Simulation summary

trigonal PtSeTe (#164), (10-10)-oriented surface, 10.2 Å film by PET-OMAD-S (machine-learned potential) -> surface energy σ 0.65 J m-2
rhombohedral AsHg$_{2}$I (#160) by r²SCAN+D4 -> atomic volume 33.9 A^3/atom
trigonal AlAs$_{3}$In$_{2}$ (#156), Vac$_\text{As}^{0}$ defect (next to 4 In), 24-atom cell by PBE0 (remark: doubtful) -> M$_{tot}$ per cell 0.500 μB, maximum local spin moment 0.052 μB
2H-copper gallium oxide, N$_\text{O}$ defect, 1 in 16 by PBEsol -> lattice parameter a 2.979 angstrom, c-axis length 11.39 angstrom, average distance from the impurity site to the 4 nearest atoms 1.910 angstrom, ΔV/V (per-atom volumes) 0.401 %
Sc3In2N5 (C2/m) by WC -> calculated largest spacing between adjacent energy levels near the Fermi level 1.172 eV, calculated E$_{LUMO}$ − E$_{HOMO}$ 1.172 eV
zirconium disulfide (ZrS$_{2}$), Vac$_\text{S}^{0}$ defect in a sheet, 36-atom cell by HSE06 (remark: doubtful: the k-mesh, or the interpolation on it, may be too coarse) -> electron affinity χ 4.93 eV
HfZrTi2O8 (P2) by r2SCAN (remark: doubtful: it includes the strain energy of another functional's geometry) -> heat of formation -3.56 eV/atom
gold (Au), (001)-oriented surface, 6.2 Å film by r2SCAN (remark: doubtful: it includes the strain energy of another functional's geometry) -> surface energy σ 1.08 J m-2; vs experimental value: Au (fcc, Fm-3m): mean surface energy 1.4 J/m²
tetragonal LaO$_{8}$TaTi$_{2}$ (#119), (100)-oriented surface, 10.6 Å film by r2SCAN -> electron affinity χ 3.85 eV
hexagonal InTi (#187), (11-20)-oriented surface, 7.7 Å film by PBEsol -> E$_{vac}$ − E$_{F}$ 3.77 eV
MgNSe3 (R-3), sheet, 1 layer by PBE+D3(BJ) -> electron affinity χ 5.33 eV
Ga3AlO6 (Cm) by PBE -> lattice parameter a 12.30 angstrom, unit-cell edge length b 3.037 angstrom, c-axis length 5.835 angstrom
tetragonal S$_{4}$V$_{5}$ (#87), Te$_\text{S}$ defect, 1 in 12 by r2SCAN -> substitutional energy 2.29 eV
KAu4SnGe (Ima2) by PET-OMAD-S (machine-learned potential) -> heat of formation -0.17 eV/atom
D019 Fe$_{3}$Ge, (0001)-oriented surface, 8.3 Å film by PBEsol -> E$_{vac}$ − E$_{F}$ 4.77 eV
trigonal CrFeTe$_{2}$ (#156), In$_\text{Fe}$ defect (site 3 of 3), 11.1% In by PBE -> lattice parameter a 4.136 angstrom, c-axis length 16.94 angstrom, average distance from the impurity site to the 8 nearest atoms 2.915 angstrom, ΔV/V (per-atom volumes) 4.630 %
trigonal AlGa$_{2}$Sb$_{3}$ (#156), (11-20)-oriented surface, 8.8 Å film by PBE -> average nearest-neighbor distance 2.681 angstrom, film thickness (nucleus to nucleus) 7.221 angstrom, shortest interatomic distance d$_{min}$ 2.667 angstrom
tetragonal silicon diselenide (SiSe$_{2}$) (#122), (110)-oriented surface, 6.0 Å film by PBE+D3 -> electron affinity χ 4.16 eV
zinc-blende Si$_{0.5}$Ge$_{0.5}$ (#216), (110)-oriented surface, 13.9 Å film, hydrogen-capped by PBE -> IP 4.49 eV
zircon (ZrSiO$_{4}$), (110)-oriented surface, 7.0 Å film by PBE -> calculated E$_{g}$^dir 4.399 eV
hexagonal ordered Si$_{0.5}$Ge$_{0.5}$O$_{2}$ (#173) by AM05 (remark: doubtful: it includes the strain energy of another functional's geometry) -> SiO$_{2}$–GeO$_{2}$ mixing energy (P6322 endmembers as reference) 11.24 meV per atom
Pb2Ge2TeSe3 (Cm) by PBEsol0 -> calculated E$_{gap}$ 1.38 eV
2H-tin disulfide (#164), isolated sheet, 1 layer by PBE+D3 -> calculated E$_{g}$^dir 1.784 eV; vs experimental value: bulk SnS2 (CdI2 type (C6), P-3m1): smallest direct gap 2.88 eV (direct transition, optical absorption)
monoclinic Fe$_{2}$P$_{2}$S$_{3}$Se$_{3}$ (#8) by LDA -> N(E) within ~0.2 eV of E$_{F}$ 0.699 states/eV per atom, spin polarisation in the vicinity of the Fermi level -50.75 %, maximum local spin moment 3.139 μB
glaserite-type K$_{3}$NaO$_{8}$Se$_{2}$, Te$_\text{Se}$ defect, 1 in 6 by rev-vdW-DF2 (remark: doubtful: it includes the strain energy of another functional's geometry) -> substitutional energy 1.02 eV
AlN (F-43m), (110) surface, 4.6 Å film by r²SCAN+rVV10 -> electron affinity χ 3.32 eV; vs experimental value: AlN (phase not stated): electron affinity 1.9 eV (clean surface, approximate)
ScZrGa2Ge2 (Amm2), (010) surface, 9.7 Å film by r2SCAN -> E$_{vac}$ − E$_{F}$ 4.10 eV
trigonal GaIn$_{3}$Se$_{2}$Te$_{2}$ (#156), Bi$_\text{Te}$ defect (site 1 of 2), 1 in 8 by LDA (remark: doubtful: the moment doesn't fit the electron count, so bands are partly filled on this k-mesh) -> M$_{tot}$ per cell 0.549 μB, maximum local spin moment 0.103 μB
alpha-cobalt (#194), (10-10)-oriented surface, 12.8 Å film by r2SCAN -> N(E) within ~0.2 eV of E$_{F}$ 0.793 states/eV per atom, spin polarisation in the vicinity of the Fermi level -66.10 %, maximum local spin moment 2.025 μB
trigonal IInPTa (#156) by rev-vdW-DF2 -> N(E) within ~0.2 eV of E$_{F}$ 0.569 states/eV per atom, average band velocity magnitude at E$_{F}$ 2.670 10⁵ m/s
SnGeSeTe (R3m) by PET-MAD-S 1.6 (machine-learned potential) (remark: doubtful: it relaxed to a cell whose proportions differ from the given one's by over 8%) -> lowest zone-centre optic mode frequency (negative when imaginary) 50.15 cm-1
orthorhombic Ge$_{3}$Si$_{2}$Sn (#31), (100)-oriented surface, 4.1 Å film, hydrogen-capped by PBE -> excess energy per unit surface area vs. the bulk and free H$_{2}$ molecules 0.240 J m-2